- Ga2 Se2 Te1 [I41md]: r²SCAN+rVV10 decomposition energy for Se(s) loss 0.80 eV per Se atom
- F7 La1 Sn1 [P21/c]: r²SCAN mean atomic volume 16.4 Å^3/atom
- epsilon-Cu3Sn(100) surface [Pmmn]: r²SCAN WF 4.66 eV
- Ag3 Cs1 Dy2 Te5 [Cmcm]: r²SCAN+rVV10 (remark: 4f moments left out) magnetization M 0.00 μB/atom
- In2Sb2Te5 [P-3m1]: vdW-DF-cx mean atomic volume 30.8 Å^3/atom
- gamma-CuI [F-43m]: diffusion Monte Carlo on cohesion (with LDA's fixed nodes) DMC cohesive energy 2.52 eV/atom; vs measured: cohesive energy 125 kcal/mol (thermochemical cycle)
- Cd1 S1 Te1 Zn1 [R3m]: derived from AFQMC on cohesion (with the RPA's size correction) correlation contribution to E_coh 1.12 eV/atom
- Ag3 P1 Te4 [Pmn21]: G₀W₀@r²SCAN, before the exciton calculated G₀W₀ quasiparticle gap (excitonic effects neglected) 0.52 eV
- Cr3Ir7 [C2/m]: r²SCAN mean atomic volume 13.8 Å^3/atom
- Cd2 O4 Pt1 [Pbam]: GW (G₀W₀@r²SCAN) calculated E_gap 1.87 eV
- Fe2 O5 Zr1 [Cmcm]: r²SCAN+U mean atomic volume 12.4 Å^3/atom
- As2 Ni4 Sc1 [P42/mnm]: r²SCAN E_form -0.61 eV/atom